{"formula": "Ag2CdSnSTe3", "sg": "Cc, #9", "xc": "GW (G0W0@HSE06)", "calculated electronic band gap [eV]": 0.56}
{"formula": "Fe2V2O7", "sg": "C2/c", "xc": "r2SCAN meta-GGA", "average DOS within approximately ±0.4 eV of the Fermi level [states/eV per atom]": 0.376, "spin polarization near the Fermi level [%]": -99.86, "largest atomic spin magnetic moment [Bohr magnetons]": 3.641}